compound & system & functional & remark & quadrupole coupling C_Q of ¹⁷O [MHz] & field-gradient asymmetry η \\
\hline
low-density non-crystalline InGaZnO$_{4}$ (mass density 5.24 g/cm³) & O atom (bonded to 4 In; 3.54 Å from the defect) at an O vacancy (charge 0; the missing O was bonded to 1 In, 1 Ga and 1 Zn; nearest metals Ga at 1.5 Å, In at 1.9 Å, Zn at 3.0 Å, Zn at 3.4 Å and Zn at 3.7 Å) & DFT-r2SCAN & such values missed their lab check; a learned potential made the glass & 2.03 & 0.35 \\